Calculations on Fe on Al's site in α-Al2O3 (R-3c) (charge 0, spin 5/2, about C3 symmetry) with PBEsol on HSE06 geometries yield a total spin population on the Al atoms of 0.05 electrons, a total spin population on the Fe atoms of 4.04 electrons and a total spin population on the O atoms of 0.91 electrons.

Calculations on a H interstitial neighboring a N interstitial (H_i–N_i) in wurtzite aluminum nitride (spin-1/2 center with charge -1, near-Cs symmetry) with hybrid DFT (HSE06) (remark: this charge is never the stable one) yield a total spin population on the Al atoms of 0.04 electrons, a total spin population on the H atoms of 0.06 electrons and a total spin population on the N atoms of 0.90 electrons.